Calculated properties

| Compound | Symmetry | Case | Method | Remark | Result |
|---|---|---|---|---|---|
| FePt (iron platinum) | - | (110) thin film, ~11 Å slab cut parallel to {100} of the cubic parent structure, with Ni occupying the outermost Fe sites | DFT (PBEsol) | - | vacuum work function 5.16 eV |
| trigonal ZrTi₂C₃ | P3̄m1, trigonal | (101̄0) surface, film thickness 8.2 Å | r2SCAN meta-GGA | doubtful: it includes the strain energy of another functional's geometry | surface energy 4.12 J/m^2 |
| orthorhombic GeSiO₄ | C222₁, orthorhombic | - | SevenNet-l3i5 (machine-learned potential) | - | V/N 15.4 Å³ per atom |
| trigonal AgCu₂Al | P3m1, trigonal | neutral Ag vacancy, calculated in a cell of 36 atoms | DFT (PBE) | - | density of electronic states g(E) within roughly 0.4 eV on either side of the Fermi level 0.329 states/eV per atom |
| monoclinic Ga₃AlP₃As | Cm, monoclinic | (010) surface, film thickness 5.9 Å | PET-OMAD-S (machine-learned potential) | - | surface energy 0.88 J/m^2 |
| orthorhombic TiNbGe₄ | F222, orthorhombic | neutral Ge vacancy (14-fold site), pure-element reservoirs, 36-atom supercell | SevenNet-l3i5 (machine-learned potential) | - | E_form 0.97 eV |
| monoclinic SnPtS₂Se₂ | C2/m, monoclinic | atomically thin sheet, 1 ML | HSE06@PBE | - | VBM depth below vacuum 5.95 eV |
| rhombohedral AgAl₃ | R3̄m, rhombohedral | - | r2SCAN meta-GGA | doubtful | ⟨v_F⟩ 10.15 10⁵ m/s |